First-principles data

According to r²SCAN, hexagonal Cs2PoO3 (P63, No. 173) has a formation energy from the elements of -1.4 eV per atom. According to r²SCAN, K2LiBi (Cmcm) has a mass density of 3.26 g cm⁻³ and an E_coh of 1.95 eV per atom. At the r²SCAN level, ThPt2 (Cmcm) shows a V/N of 21 Å^3/atom. According to r²SCAN+rVV10, rhombohedral Li4ScMgBi3 (R3m, No. 160) has a mass density of 5.96 g cm⁻³, an E_compound − E_competing phases of 34 meV/atom and an E_coh of 2.85 eV per atom.